With GGA-PBE, we obtain for SnGe₂SiO₈ (space group #47) (uniaxial strain ε = +2% along [010]) a d_max from Si to its first coordination shell of 1.876 Å and a mean strain normal to the load axis of -0.247 %.